Computed values

Crystal & Space group & System & Theory & Remark & Result & observed \\
\hline
Ba$_2$Ga$_4$SeS$_3$Te$_4$ & Pm & - & r²SCAN & - & highest zone-centre vibration of the computed cell 352.6 cm⁻¹; energy of mixing from BaGa2Se2Te2 and BaGa2S2Te2 in the Cccm structure -0.072 meV/atom & - \\
Ca$_2$Cd$_2$SiGe & Imma & - & r²SCAN & doubtful & density of states within about 0.4 eV of the Fermi level 0.180 states/eV per atom & - \\
Hg$_3$MgZn$_3$Se$_7$ & P1 & - & HSE06 & - & density 6.242 g/cm³; mean distance to the nearest neighbour 2.520 Å; lattice constant a 7.239 Å; lattice constant b 7.266 Å; lattice constant c 7.298 Å; mean distance from Zn to its 4 nearest neighbours 2.482 Å & - \\
PbS$_2$ & Pnnm & - & r²SCAN & - & calculated band gap 0.79 eV & - \\
ZrMoS$_2$Te$_2$ & P$\bar{6}$m2 & - & LDA (VWN) & - & density of states within about 0.2 eV of the Fermi level 0.620 states/eV per atom; largest spin moment on one atom 0.000 μB & - \\
LaScO$_2$Te & I4mm & - & r²SCAN & - & electron effective mass 1.48 electron masses & - \\
Bi$_2$S$_3$ & P2$_1$/m & using the Bi$_2$Se$_3$ cell parameters & CAM-B3LYP & - & calculated smallest direct gap 4.424 eV & Bi2S3 (Pnma): smallest direct gap 1.7 eV (electrodeposited film) \\
PbBr2 & Pnma & on the lattice of PbCl2 & PBEsol & - & mean distance to the nearest neighbour 2.959 Å; mean distance from the Br site to its first shell of neighbours 3.008 Å & - \\